Calculated properties

## Ru(0001), with a quarter layer of O in hcp hollows (2×2), surface Ru atom (bonded to O and 9 Ru, and to F of the adsorbate; 1.1 Å below the adsorbate-free surface's top heavy atom) beside reacted SF6 (split into F3S (with no bond to the surface) and 3 × F (on Ru)), coverage 0.99 per nm²
r2SCAN ΔSCF on r2SCAN+rVV10 geometries results
remark: its lab check passed, but had no case like this; other products may be lower
core-level Ru 3d5/2 binding energy (from the Fermi level, calibrated to one measured line): 280.20 eV
core-level Ru 3d5/2 binding-energy shift (relative to the substrate's own line): 0.21 eV
initial-state part of the Ru 3d5/2 shift (relative to the substrate's own line): 0.31 eV
final-state (screening) part of the Ru 3d5/2 shift (relative to the substrate's own line): -0.10 eV

## clean RuAl(110) slab, surface Ru atom (bonded to H, 6 Al and 4 Ru; 0.1 Å above the adsorbate-free surface's top heavy atom) beside intact adsorbed SiH3(NEt2), θ = 1.00 nm⁻²
PBEsol ΔSCF on r2SCAN+rVV10 geometries results
remark: its lab check passed, but had no case like this; its calibration, in a metal, may not carry over; at best metastable, as a reacted form is lower
core-level Ru 3d5/2 binding energy (from the Fermi level, calibrated to one measured line): 278.67 eV